First-principles data

[PET-MAD-S 1.6 (machine-learned potential)] cubic Hf₃N₄ (space group I4̄3d, cubic), -3% [110] uniaxial strain: energy relative to the unstrained cell = 8.667 meV/atom, uniaxial stress, positive in tension = -8.893 GPa
[DFT-PBEsol] rock-salt MgSe (space group Fm3̄m, cubic), ε_biax = -1% in the (001) plane: energy relative to the unstrained cell = 2.349 meV/atom, mean in-plane stress, positive in tension = -1.517 GPa
[MS-B86bl] 2H-CuAlO₂, -3% [11̄00] uniaxial strain: energy relative to the unstrained cell = 8.393 meV/atom, uniaxial stress, positive in tension = -8.599 GPa
[MACE-MPA-0 (machine-learned potential)] monoclinic InGa₃P₃Sb (space group Pm, monoclinic), +6.75% shear, axes [010] and [100]: energy relative to the unstrained cell = 11.21 meV/atom, shear stress = 2.155 GPa
[DFT (LDA)] wurtzite BP (space group P63mc), -3.6% uniaxial strain along [0001]: energy relative to the unstrained cell = 23.43 meV/atom, uniaxial stress, positive in tension = -18.87 GPa
[rigid-ion Morse (force field)] Ruddlesden–Popper Sr₃Ti₂O₇, ε_biax = +0.8% in the (001) plane: energy relative to the unstrained cell = 1.102 meV/atom, mean in-plane stress, positive in tension = 1.642 GPa
[DFT (LDA)] 3C-AlN, ε_biax = +1% in the (001) plane: energy relative to the unstrained cell = 1.757 meV/atom, mean in-plane stress, positive in tension = 2.729 GPa
[PET-OMAD-S (machine-learned potential)] tetragonal HfTiZnIn (space group P4mm, tetragonal), +2.4% (001) biaxial strain, out-of-plane dimension fixed: energy relative to the unstrained cell = 14.03 meV/atom, mean in-plane stress, positive in tension = 4.951 GPa
[CHGNet 0.3.0 (machine-learned potential)] orthorhombic V₂MoO₈ (space group Cmm2, orthorhombic), -2% [001] uniaxial strain: energy relative to the unstrained cell = 0.987 meV/atom, uniaxial stress, positive in tension = -1.175 GPa
[rVV10] trigonal Mo₂CrS₂Se₄ (space group P3m1, trigonal), ε_biax = -2% in the (0001) plane (remark: not the ground state; doubtful): energy relative to the unstrained cell = 10.32 meV/atom, mean in-plane stress, positive in tension = -4.226 GPa
[DFT-PBEsol] scheelite-type SrMoO₄, ε_biax = +3% in the (100) plane: energy relative to the unstrained cell = 7.958 meV/atom, mean in-plane stress, positive in tension = 2.876 GPa
[PET-OMat-S (machine-learned potential)] tetragonal In₂PdNi (space group P4/mmm, tetragonal), +4.5% shear, axes [001] and [100]: energy relative to the unstrained cell = 5.532 meV/atom, shear stress = 2.348 GPa
[PET-OMAD-S (machine-learned potential)] Y2NBi (space group P4/nmm), -2% biaxial strain in the (110) plane: energy relative to the unstrained cell = 11.16 meV/atom, mean in-plane stress, positive in tension = -4.028 GPa
[DFT-PBEsol] monoclinic CdSbP (space group C2, monoclinic), +1.5% [100] uniaxial strain: energy relative to the unstrained cell = 0.931 meV/atom, uniaxial stress, positive in tension = 0.761 GPa
[PET-OMAD-S (machine-learned potential)] orthorhombic Zr₂VB₄ (space group Immm, orthorhombic), +2.4% (001) biaxial strain, out-of-plane dimension fixed: energy relative to the unstrained cell = 17.96 meV/atom, mean in-plane stress, positive in tension = 10.73 GPa
[r2SCAN+D3(BJ)] Na2TlNbO4 (space group I-42m), -1% biaxial strain in the (001) plane: energy relative to the unstrained cell = 0.797 meV/atom, mean in-plane stress, positive in tension = -0.773 GPa
[DFT-PBEsol] CsKAg2O4 (space group C2), -3% biaxial strain in the (001) plane: energy relative to the unstrained cell = 5.435 meV/atom, mean in-plane stress, positive in tension = -1.418 GPa
[DFT-PBEsol] monoclinic BaCaNi (space group P2₁/m, monoclinic), -1% [100] uniaxial strain: energy relative to the unstrained cell = 0.197 meV/atom, uniaxial stress, positive in tension = -0.199 GPa
[r2SCAN+D3(BJ)-ATM] tetragonal Cu₂InGaSe₄ (space group I4̄, tetragonal), -1% [110] uniaxial strain: energy relative to the unstrained cell = 0.544 meV/atom, uniaxial stress, positive in tension = -0.763 GPa
[DFT-PBEsol] orthorhombic AgCNS, ε_biax = -2% in the (001) plane: energy relative to the unstrained cell = 1.407 meV/atom, mean in-plane stress, positive in tension = -0.604 GPa
[DFT-PBEsol] bixbyite In₂O₃, ε_biax = +2.4% in the (001) plane: energy relative to the unstrained cell = 10.81 meV/atom, mean in-plane stress, positive in tension = 5.395 GPa
[rMS-RPBEl] tetragonal Mg₂CdZnO₄ (space group P4̄m2, tetragonal), ε_biax = +2% in the (001) plane: energy relative to the unstrained cell = 2.396 meV/atom, mean in-plane stress, positive in tension = 1.268 GPa
[MS0] rhombohedral NaSbSe₂ (space group R3̄m, rhombohedral), +1.5% (112̄0) biaxial strain, out-of-plane dimension fixed: energy relative to the unstrained cell = 2.878 meV/atom, mean in-plane stress, positive in tension = 1.368 GPa
[DFT-r2SCAN] monoclinic Mg₂C₃ (space group C2/m, monoclinic), +1.2% [001] uniaxial strain: energy relative to the unstrained cell = 0.384 meV/atom, uniaxial stress, positive in tension = 0.935 GPa
[PET-OMat-S (machine-learned potential)] tetragonal GaAlN₂ (space group P4̄m2, tetragonal), ε_biax = -0.8% in the (001) plane: energy relative to the unstrained cell = 1.248 meV/atom, mean in-plane stress, positive in tension = -2.255 GPa
[r2SCAN+SOC] cubic AgSn₂ (space group Fm3̄m, cubic), ε_biax = +0.8% in the (111) plane: energy relative to the unstrained cell = -0.244 meV/atom, mean in-plane stress, positive in tension = -0.144 GPa
[DFT-r2SCAN] tetragonal Zn₂SnGeN₄ (space group I4̄, tetragonal), +1% [001] uniaxial strain: energy relative to the unstrained cell = 0.525 meV/atom, uniaxial stress, positive in tension = 1.379 GPa
[GFN1-xTB (tight binding)] orthorhombic SiGe (space group Fmmm, orthorhombic), ε_biax = -1.5% in the (001) plane: energy relative to the unstrained cell = 4.043 meV/atom, mean in-plane stress, positive in tension = -1.788 GPa
[DFT (LDA)] rock-salt SnSe, +2.4% [110] uniaxial strain: energy relative to the unstrained cell = 2.728 meV/atom, uniaxial stress, positive in tension = 1.509 GPa
[rev-vdW-DF2] rhombohedral SiP (space group R3m, rhombohedral), +3% [11̄00] uniaxial strain: energy relative to the unstrained cell = 8.831 meV/atom, uniaxial stress, positive in tension = 4.514 GPa
[DFT-PBEsol] stannite Cu₂CdSnTe₄, ε = +1.6% along [001], all other strain components zero: energy relative to the unstrained cell = 1.586 meV/atom, uniaxial stress, positive in tension = 1.070 GPa
[PBEsol+D3] B1 SrO, ε_biax = -1.2% in the (110) plane: energy relative to the unstrained cell = 3.032 meV/atom, mean in-plane stress, positive in tension = -2.498 GPa